DFT (LDA) gives trigonal TiTaS₃Se in P3m1 a computed band-gap energy of 0.0 eV.